First-principles data

With r²SCAN on r²SCAN+rVV10 geometries, we obtain for a C atom (in C4H11O2Si; bonded to 2 H and 2 C) of the adsorbed product of the step O-Si(nPr)(OMe)2* + H2O → O-Si(nPr)(OH)(OMe)* + MeOH (earlier: Si(nPr)(OMe)3 binds at O-H and loses OMe as MeOH) on hydroxylated α-cristobalite SiO2(101) (single silanols, 4.9 OH/nm²) (adsorbate coverage of 0.61 per nm²) (remark: the product may have lower forms) a Bader charge of C (ground state) of 0.13 e, a Bader charge of C (with the core hole, counting its charge) of -1.03 e and an adsorbate's gain of Bader electrons with the core hole (which overstates the charge transfer) of 0.06.

Calculations on a C atom (bonded to 3 H and C; one of 2 alike) of intact adsorbed 3-hexyne on bare Ru(0001) (coverage 0.99 per nm²) with r²SCAN on r²SCAN+rVV10 geometries yield a Bader charge of C (ground state) of -0.04 e, a Bader charge of C (with the core hole, counting its charge) of -1.12 e, an adsorbate's gain of Bader electrons with the core hole (which overstates the charge transfer) of 0.49 and a range of the initial-state C 1s shifts over the like atoms (highest less lowest) of 0.26 eV.